- α-cristobalite SiO$_{2}$(101) at a single-silanol coverage of 4.9 groups/nm², etch step (*O)SiF3 + HF(g) + H2O(g) → *OH + H2O(g) + SiF4(g) (HF breaking the last Si-O back bond, with H2O as the proton's relay), cell area 1.63 nm²: r2SCAN+rVV10 length of the new O-H bond in the product 0.96 Å